Calculations on the reaction 3/2 TiSi(s) + SiH3Cl(g) → 5/4 TiSi2(s) + 1/4 TiCl4(g) + 3/2 H2(g) with r2SCAN+rVV10//rev-vdW-DF2 (remark: this method missed its lab check, putting depositions too far uphill) yield a ΔEel for the reaction of -0.27 eV, a free energy change of the reaction at 200 °C, 1 bar of each gas of -0.65 eV, a free energy change of the reaction at 300 °C, 1 bar of each gas of -0.72 eV and a free energy change of the reaction at 400 °C, 1 bar of each gas of -0.79 eV.
Calculations on the reaction NiCp2(g) + 3 SiH2I2(g) → NiSi2(s) + 2 CpH(g) + SiI2(g) + 4 HI(g) with r2SCAN+rVV10//rev-vdW-DF2 (remark: this method missed its lab check, putting depositions too far uphill) yield a ΔEel for the reaction of 2.42 eV, a free energy change of the reaction at 200 °C, 1 bar of each gas of 0.49 eV, a free energy change of the reaction at 300 °C, 1 bar of each gas of 0.11 eV and a free energy change of the reaction at 400 °C, 1 bar of each gas of -0.27 eV.
With rev-vdW-DF2, we obtain for the heterogeneous reaction MoO2Cl2(gas) + 3 SiH4(gas) → MoSi2(solid) + SiCl2(gas) + 4 H2(gas) + 2 H2O(gas) (remark: this method missed its lab check, putting depositions too far uphill) a ΔEel for the reaction of -1.50 eV, a free energy change of the reaction at 200 °C, 1 bar of each gas of -2.95 eV, a free energy change of the reaction at 300 °C, 1 bar of each gas of -3.29 eV and a free energy change of the reaction at 400 °C, 1 bar of each gas of -3.63 eV.
Calculations on the reaction Mo(N(CH3)2)4(g) + 3 (CH3)3CNH2(g) → Mo(s) + 3 CH3C(CH2)CH3(g) + HN(CH3)2(g) + 6 HCN(g) + 10 H2(g) with r2SCAN+rVV10//rev-vdW-DF2 (remark: this method missed its lab check, putting depositions too far uphill) yield a ΔEel for the reaction of 15.70 eV, a free energy change of the reaction at 200 °C, 1 bar of each gas of 2.25 eV, a free energy change of the reaction at 300 °C, 1 bar of each gas of 0.00 eV and a free energy change of the reaction at 400 °C, 1 bar of each gas of -2.27 eV.